hybrid DFT (HSE06) gives InNa$_2$Cl$_5$ (space group Cmcm) a calculated E$_g$ (direct) of 4.35 eV and a calculated band gap with SOC of 4.24 eV.
DFT (r2SCAN) predicts that Ga$_2$In$_2$Ba$_3$ (space group Immm) has a ħω_p of 0.52 eV, a root mean square (RMS) electron velocity on the Fermi surface of 1.71 ×10⁵ m/s, a bulk resistivity × electron mean free path of 332 ×10⁻¹⁶ Ω m², a min. plasma freq. of 0.38 eV, a maximum plasma frequency of 0.63 eV and a resistivity scaling figure of merit ρλ for the best axis of 240 ×10⁻¹⁶ Ω m².
DFT (r2SCAN) gives TaY$_3$O$_7$ (space group P$\bar{1}$) an electron DOS effective mass of 3.4 mₑ, an effective density of states at the conduction band edge at 300 K of 1.6e+20 cm⁻³, an energy separation to the next conduction band of 0.14 eV, a m$_h$* of 3.7 mₑ, a hole density-of-states effective mass of 5.7 mₑ and an effective valence band density of states (300 K) of 3.4e+20 cm⁻³.
r²SCAN+U predicts that Ba2LaMoO6 (space group C2/m) has a main component V$_{zz}$ of the EFG tensor at Ba of -3.56 ×10²¹ V/m², an electric field gradient asymmetry η at the barium nucleus of 0.29, an absolute value of the nuclear quadrupole coupling constant of barium of 20.3 MHz, a highest Ba NQR frequency of 10.3 MHz, a main component V$_{zz}$ of the EFG tensor at La of -6.92 ×10²¹ V/m² and an electric field gradient asymmetry η at the lanthanum nucleus of 0.78.
DFT (r2SCAN) gives AlPdRuMn (space group F$\bar{4}$3m) an interband imaginary permittivity ε″ at 0.5 eV of 55, an interband imaginary permittivity ε″ at 0.75 eV of 40, an interband imaginary permittivity ε″ at 1 eV of 31, an interband imaginary permittivity ε″ at 1.25 eV of 30, an interband imaginary permittivity ε″ at 1.5 eV of 24 and an interband imaginary permittivity ε″ at 2 eV of 18.
hybrid DFT (HSE06) predicts that orthorhombic CoHfO8Sr4 (space group Cmmm, #65) has a calculated E$_g$ of 2.9 eV.
DFT (r2SCAN) gives RhZr$_2$Ge$_2$ (space group P4/mbm) an interband imaginary permittivity ε″ at 0.5 eV of 19, an interband imaginary permittivity ε″ at 0.75 eV of 27, an interband imaginary permittivity ε″ at 1 eV of 28, an interband imaginary permittivity ε″ at 1.25 eV of 23, an interband imaginary permittivity ε″ at 1.5 eV of 25 and an interband imaginary permittivity ε″ at 2 eV of 19.
r²SCAN+U predicts that Rb2Li2CoO4 (space group P-1) has an average QTAIM atomic volume of Rb of 24.5 Å^3, an average QTAIM atomic volume of Li of 3.0 Å^3, an average QTAIM atomic volume of Co of 9.2 Å^3 and an average QTAIM atomic volume of O of 17.5 Å^3.
r²SCAN shifted to the HSE06 gap gives Ca$_3$Ge$_4$ (space group P6$_3$/m) a refractive index for 589 nm light polarised normal to the c axis of 4.03 and a c-axis refractive index at 589 nm of 4.23.
DFT (r2SCAN) predicts that Mg5Pd6Si (space group Cmmm) has a Pd-4d N(E$_F$) per eV per Pd atom of 0.23 and a Si-3p N(E$_F$) per eV per Si atom of 0.61.
DFT (r2SCAN) predicts that SnCoHo (space group Pnma) has a single-crystal elastic constant C44 of 58.7 GPa, a single-crystal elastic constant C55 of 55.7 GPa and a single-crystal elastic constant C66 of 56.5 GPa.
r²SCAN+rVV10 predicts that AgAlSe2 (space group P42/m) has an average QTAIM atomic volume of Ag of 27.0 Å^3, an average QTAIM atomic volume of Al of 6.0 Å^3 and an average QTAIM atomic volume of Se of 38.5 Å^3.